Calculated properties

DFT-r2SCAN predicts that defect complex of an oxygen vacancy and an added hydrogen atom near the a-SiO₂/a-InGaZnO₄ heterointerface (model 2) (1.7 Å from interface 1 on the amorphous SiO₂ side) (remark: one site in one model; includes a wider rearrangement of the stack; the passivant doesn't stay bonded at the defect; binding against interstitial H probably comes from the glass's unlike sites, not an attraction; an unsure charge correction; its depth differs with its charge; not checked against measurements) has a H binding energy relative to interstitial H 5.0 Å into a-SiO₂, positive if bound, E_F at midgap of a-InGaZnO₄ of 1.48 eV.